Calculated properties

| Crystal | Symmetry | Method | Remark | Result |
|---|---|---|---|---|
| GaIn₄As₃Bi₂ | R3m | PBEsol | - | elastic tensor component C44 18.69 GPa; ν_VRH 0.296; polycrystalline longitudinal sound velocity 3.482 km s⁻¹; polycrystalline transverse sound velocity 1.873 km s⁻¹; θ_D from the mean sound velocity 198.9 K |
| AuSr₂P | Fm-3m | SOGGA11 | - | elastic tensor component C44 17.78 GPa; ν_VRH 0.230; polycrystalline longitudinal sound velocity 3.441 km s⁻¹; polycrystalline transverse sound velocity 2.038 km s⁻¹; θ_D from the mean sound velocity 220.9 K |
| GaZnAu₂Ba | I-4m2 | PET-OMat-S (machine-learned potential) | - | elastic tensor component C44 20.51 GPa; ν_VRH 0.374; polycrystalline longitudinal sound velocity 2.806 km s⁻¹; polycrystalline transverse sound velocity 1.260 km s⁻¹; θ_D from the mean sound velocity 147.0 K |
| CdBeSSe | P-4m2 | PET-MAD-S 1.6 (machine-learned potential) | - | elastic tensor component C44 37.00 GPa; ν_VRH 0.305; polycrystalline longitudinal sound velocity 4.847 km s⁻¹; polycrystalline transverse sound velocity 2.566 km s⁻¹; θ_D from the mean sound velocity 310.6 K |
| Mo₄RuNb₃ | P4/mmm | MACE-MPA-0 (machine-learned potential) | - | elastic tensor component C44 50.83 GPa; ν_VRH 0.385; polycrystalline longitudinal sound velocity 6.069 km s⁻¹; polycrystalline transverse sound velocity 2.628 km s⁻¹; θ_D from the mean sound velocity 348.4 K |
| Ce3Ni2O6 | I4/mmm | PET-OMat-S (machine-learned potential) | - | elastic tensor component C44 19.95 GPa; ν_VRH 0.334 |
| LaNa₂CsI₆ | R3 | SevenNet-l3i5+D3(BJ) (machine-learned potential) | - | elastic tensor component C44 3.56 GPa; ν_VRH 0.379; polycrystalline longitudinal sound velocity 2.099 km s⁻¹; polycrystalline transverse sound velocity 0.926 km s⁻¹; θ_D from the mean sound velocity 88.58 K |
| CaPtF | R-3m | PET-MAD-S 1.6 (machine-learned potential) | - | elastic tensor component C44 15.24 GPa; ν_VRH 0.412; polycrystalline longitudinal sound velocity 3.995 km s⁻¹; polycrystalline transverse sound velocity 1.547 km s⁻¹; θ_D from the mean sound velocity 195.6 K |
| InNiPdMg | F-43m | HSE06 | - | elastic tensor component C44 68.57 GPa; ν_VRH 0.371 |
| Al₃PAs₂ | P3m1 | GFN1-xTB (tight binding) | - | elastic tensor component C44 26.40 GPa; ν_VRH 0.303; Vickers hardness (empirical model) 4.689 GPa; polycrystalline longitudinal sound velocity 5.708 km s⁻¹; polycrystalline transverse sound velocity 3.037 km s⁻¹; θ_D from the mean sound velocity 363.2 K |
| MoHfN₂ | P-6 | PET-OMAD-S (machine-learned potential) | - | elastic tensor component C44 155.8 GPa; ν_VRH 0.282; polycrystalline longitudinal sound velocity 6.433 km s⁻¹; polycrystalline transverse sound velocity 3.545 km s⁻¹; θ_D from the mean sound velocity 523.2 K |
| Si₅GeSn₄ | I-4m2 | PET-OMat-S (machine-learned potential) | - | elastic tensor component C44 46.61 GPa; ν_VRH 0.225; Vickers hardness (empirical model) 5.603 GPa; polycrystalline longitudinal sound velocity 4.942 km s⁻¹; polycrystalline transverse sound velocity 2.945 km s⁻¹; θ_D from the mean sound velocity 324.8 K |
| Al₂GaNP₂ | P3m1 | PET-OMAD-S (machine-learned potential) | - | elastic tensor component C44 40.62 GPa; ν_VRH 0.298; Vickers hardness (empirical model) 7.080 GPa; polycrystalline longitudinal sound velocity 7.049 km s⁻¹; polycrystalline transverse sound velocity 3.780 km s⁻¹; θ_D from the mean sound velocity 490.3 K |
| PdBaP | P6₃/mmc | PET-OMAD-S (machine-learned potential) | - | elastic tensor component C44 29.02 GPa; ν_VRH 0.337; polycrystalline longitudinal sound velocity 4.096 km s⁻¹; polycrystalline transverse sound velocity 2.032 km s⁻¹; θ_D from the mean sound velocity 236.6 K |
| Ca2Ag2SeTeF2 | P4mm | PET-MAD-S 1.6 (machine-learned potential) | - | elastic tensor component C44 27.72 GPa; ν_VRH 0.309; polycrystalline longitudinal sound velocity 4.102 km s⁻¹; polycrystalline transverse sound velocity 2.155 km s⁻¹; θ_D from the mean sound velocity 265.6 K |
| Na2RuO2Cl4 | I4/mmm | MACE-MPA-0 (machine-learned potential) | - | elastic tensor component C44 6.27 GPa; ν_VRH 0.296; polycrystalline longitudinal sound velocity 3.386 km s⁻¹; polycrystalline transverse sound velocity 1.822 km s⁻¹; θ_D from the mean sound velocity 220.5 K |
| AgLiS | F-43m | PBEsol | - | elastic tensor component C44 23.88 GPa; ν_VRH 0.337; polycrystalline longitudinal sound velocity 4.398 km s⁻¹; polycrystalline transverse sound velocity 2.182 km s⁻¹; θ_D from the mean sound velocity 283.1 K |
| Pb₂ScLiO₆ | R3 | MACE-MPA-0 (machine-learned potential) | - | elastic tensor component C44 49.83 GPa; ν_VRH 0.257; polycrystalline longitudinal sound velocity 4.711 km s⁻¹; polycrystalline transverse sound velocity 2.693 km s⁻¹; θ_D from the mean sound velocity 377.6 K |
| HfCrSi2C4 | P3m1 | SevenNet-0 (machine-learned potential) | doubtful: the cell is unstable against strain in DFT | elastic tensor component C44 48.67 GPa; ν_VRH 0.355; polycrystalline longitudinal sound velocity 6.898 km s⁻¹; polycrystalline transverse sound velocity 3.272 km s⁻¹; θ_D from the mean sound velocity 484.6 K |
| Li2TlPO4 | I-42m | SevenNet-l3i5+D3(BJ) (machine-learned potential) | - | elastic tensor component C44 0.99 GPa; ν_VRH 0.423 |
| dipotassium monoxide (K₂O) | P4₂/mnm | PET-OMAD-S (machine-learned potential) | - | elastic tensor component C44 12.73 GPa; ν_VRH 0.284 |
| Fe₃ZnY₂ | R-3m | r2SCAN | doubtful | elastic tensor component C44 29.94 GPa; ν_VRH 0.365; polycrystalline longitudinal sound velocity 4.076 km s⁻¹; polycrystalline transverse sound velocity 1.879 km s⁻¹; θ_D from the mean sound velocity 243.5 K |
| In4P3Sb | R3m | PET-OMat-S (machine-learned potential) | - | elastic tensor component C44 11.29 GPa; ν_VRH 0.331; Vickers hardness (empirical model) 2.860 GPa; polycrystalline longitudinal sound velocity 3.923 km s⁻¹; polycrystalline transverse sound velocity 1.974 km s⁻¹; θ_D from the mean sound velocity 215.0 K |
| AuIrV₄ | P4/mmm | PET-OMat-S (machine-learned potential) | - | elastic tensor component C44 65.97 GPa; ν_VRH 0.416 |